## Cu$_{2}$NiCo (P$\bar{6}$m2)
WC results
electronic density of states near the Fermi level (within about 0.4 eV): 1.057 states/eV per atom
spin polarization near the Fermi level: -40.80 %
highest spin moment of any atom: 1.605 μ_B

## Zr2N (P-3m1), neutral H interstitial, 27-atom cell
HSE12s results
electronic density of states near the Fermi level (within about 0.4 eV): 0.563 states/eV per atom

## Al$_{6}$PdGe$_{2}$ (P31m), V$_\text{Ge}$[0] defect, 27-atom cell
optB88-vdW results
electronic density of states near the Fermi level (within about 0.4 eV): 0.289 states/eV per atom

## Mo$_{2}$Si$_{3}$C$_{5}$ (Cm), V$_\text{Si}$[0] defect (site 1 of 2), 30-atom cell
PBEsol results
electronic density of states near the Fermi level (within about 0.4 eV): 0.413 states/eV per atom